First-principles data

* DyPdTl (#189): DFT (r2SCAN) reflectance (λ = 450 nm) 45 %, reflectance (λ = 550 nm) 54 %, reflectance (λ = 633 nm) 50 %, reflectance (λ = 650 nm) 49 %
* HfNbAu6 (C2/m): DFT (r2SCAN) reflectance (λ = 450 nm) 43 %, reflectance (λ = 550 nm) 47 %, reflectance (λ = 633 nm) 51 %, reflectance (λ = 650 nm) 52 %
* Y2Au3Zn4Al (P-4m2): DFT (r2SCAN) reflectance (λ = 450 nm) 44 %, reflectance (λ = 550 nm) 57 %, reflectance (λ = 633 nm) 68 %, reflectance (λ = 650 nm) 71 %
* MnNi6As (#123): DFT (r2SCAN) reflectance (λ = 450 nm) 57 %, reflectance (λ = 550 nm) 66 %, reflectance (λ = 633 nm) 63 %, reflectance (λ = 650 nm) 63 %
* Yb3GaC (Pm-3m): DFT (r2SCAN) reflectance (λ = 450 nm) 37 %, reflectance (λ = 550 nm) 36 %, reflectance (λ = 633 nm) 39 %, reflectance (λ = 650 nm) 38 %
* YMgZn2 (#225): DFT (r2SCAN) reflectance (λ = 450 nm) 58 %, reflectance (λ = 550 nm) 42 %, reflectance (λ = 633 nm) 45 %, reflectance (λ = 650 nm) 48 %
* La7GeBi2N2 (#139): r2SCAN+rVV10 reflectance (λ = 450 nm) 36 %, reflectance (λ = 550 nm) 38 %, reflectance (λ = 633 nm) 35 %, reflectance (λ = 650 nm) 34 %
* HfPtAl (#190): DFT (r2SCAN) reflectance (λ = 450 nm) 53 %, reflectance (λ = 550 nm) 54 %, reflectance (λ = 633 nm) 56 %, reflectance (λ = 650 nm) 56 %
* Y5Ni2Au2 (#64): DFT (r2SCAN) reflectance (λ = 450 nm) 50 %, reflectance (λ = 550 nm) 53 %, reflectance (λ = 633 nm) 52 %, reflectance (λ = 650 nm) 53 %
* ZrPTe (#71): DFT (r2SCAN) reflectance (λ = 450 nm) 41 %, reflectance (λ = 550 nm) 39 %, reflectance (λ = 633 nm) 42 %, reflectance (λ = 650 nm) 42 %
* Ti2MoGa (#123): DFT (r2SCAN) reflectance (λ = 450 nm) 55 %, reflectance (λ = 550 nm) 54 %, reflectance (λ = 633 nm) 55 %, reflectance (λ = 650 nm) 55 %
* Mg2Ir4In2B (#139): DFT (r2SCAN) reflectance (λ = 450 nm) 40 %, reflectance (λ = 550 nm) 50 %, reflectance (λ = 633 nm) 51 %, reflectance (λ = 650 nm) 51 %
* LaRuAsO (#129): DFT (r2SCAN) reflectance (λ = 450 nm) 36 %, reflectance (λ = 550 nm) 42 %, reflectance (λ = 633 nm) 50 %, reflectance (λ = 650 nm) 48 %
* SrCuSi3 (I4mm): DFT (r2SCAN) reflectance (λ = 450 nm) 57 %, reflectance (λ = 550 nm) 57 %, reflectance (λ = 633 nm) 53 %, reflectance (λ = 650 nm) 54 %
* TiMoZn4 (F-43m): DFT (r2SCAN) reflectance (λ = 450 nm) 56 %, reflectance (λ = 550 nm) 56 %, reflectance (λ = 633 nm) 57 %, reflectance (λ = 650 nm) 58 %
* YGaAl2 (Cmcm): DFT (r2SCAN) reflectance (λ = 450 nm) 58 %, reflectance (λ = 550 nm) 55 %, reflectance (λ = 633 nm) 55 %, reflectance (λ = 650 nm) 54 %